r2SCAN predicts that the Y-Ag-Au compound Y<sub>4</sub>AgAu<sub>2</sub> (R-3m) has a states at the Fermi level per eV per atom of its element (Y 4d) of 1.05, a states at the Fermi level per eV per atom of its element (Ag 4d) of 0.093 and a states at the Fermi level per eV per atom of its element (Au 5d) of 0.087. r2SCAN gives Gd3Ni6Al2 (Im-3m) a states at the Fermi level per eV per atom of its element (Gd 5d) of 0.47, a states at the Fermi level per eV per atom of its element (Gd 4f) of 0.013, a states at the Fermi level per eV per atom of its element (Ni 3d) of 0.24 and a states at the Fermi level per eV per atom of its element (Al 3p) of 0.37. r2SCAN gives tantalum nickel boride (Ta<sub>2</sub>NiB<sub>2</sub>) (P4/mbm) a states at the Fermi level per eV per atom of its element (Ta 5d) of 0.61, a states at the Fermi level per eV per atom of its element (Ni 3d) of 0.78 and a states at the Fermi level per eV per atom of its element (B 2p) of 0.11. r2SCAN gives the Hf-Cu-Ga compound Hf<sub>2</sub>CuGa<sub>2</sub> (C2/m) a states at the Fermi level per eV per atom of its element (Hf 5d) of 0.59, a states at the Fermi level per eV per atom of its element (Cu 3d) of 0.099, a states at the Fermi level per eV per atom of its element (Ga 4s) of 0.011 and a states at the Fermi level per eV per atom of its element (Ga 4p) of 0.15. r2SCAN gives hafnium zirconium antimonide (HfZrSb) (I4/mmm) a states at the Fermi level per eV per atom of its element (Hf 5d) of 0.70, a states at the Fermi level per eV per atom of its element (Zr 4d) of 0.82, a states at the Fermi level per eV per atom of its element (Sb 5s) of 0.008 and a states at the Fermi level per eV per atom of its element (Sb 5p) of 0.087. r2SCAN gives the Ca-Sn compound Ca<sub>2</sub>Sn<sub>3</sub> (Cmce) a states at the Fermi level per eV per atom of its element (Ca 3d) of 0.33, a states at the Fermi level per eV per atom of its element (Sn 5s) of 0.055 and a states at the Fermi level per eV per atom of its element (Sn 5p) of 0.42. r2SCAN gives rutile-type RuO<sub>2</sub> a states at the Fermi level per eV per atom of its element (Ru 4d) of 0.79 and a states at the Fermi level per eV per atom of its element (O 2p) of 0.16. r2SCAN gives the Sc-Mg-Pd-In compound Sc<sub>2</sub>MgPd<sub>4</sub>In (P4/mmm) a states at the Fermi level per eV per atom of its element (Sc 3d) of 0.78, a states at the Fermi level per eV per atom of its element (Pd 4d) of 0.21, a states at the Fermi level per eV per atom of its element (In 5s) of 0.064 and a states at the Fermi level per eV per atom of its element (In 5p) of 0.58. r2SCAN gives the Ta-Nb-Al compound Ta<sub>2</sub>Nb<sub>3</sub>Al (Cmmm) a states at the Fermi level per eV per atom of its element (Ta 5d) of 1.01, a states at the Fermi level per eV per atom of its element (Nb 4d) of 0.96 and a states at the Fermi level per eV per atom of its element (Al 3p) of 0.37. r2SCAN gives Mg3Au3Al2 (P63/mcm) a states at the Fermi level per eV per atom of its element (Au 5d) of 0.059 and a states at the Fermi level per eV per atom of its element (Al 3p) of 0.37. r2SCAN gives Mn4GaSe8 (F-43m) a states at the Fermi level per eV per atom of its element (Mn 3d) of 0.21, a states at the Fermi level per eV per atom of its element (Ga 4s) of 0.033, a states at the Fermi level per eV per atom of its element (Ga 4p) of 0.048 and a states at the Fermi level per eV per atom of its element (Se 4p) of 0.25. r²SCAN+rVV10 gives calcium lanthanum telluride (Ca<sub>6</sub>LaTe<sub>8</sub>) (Fm-3m) a states at the Fermi level per eV per atom of its element (Ca 3d) of 0.067, a states at the Fermi level per eV per atom of its element (La 5d) of 0.064, a states at the Fermi level per eV per atom of its element (La 4f) of 0.21, a states at the Fermi level per eV per atom of its element (Te 5s) of 0.004 and a states at the Fermi level per eV per atom of its element (Te 5p) of 0.84.